compound, symmetry, theory, bulk modulus B_0 [GPa]
Ba3SnSe3S, "R3m, rhombohedral", r2SCAN+rVV10, 35
CsLa3SnTe3, "P21/m, monoclinic", r2SCAN+rVV10, 37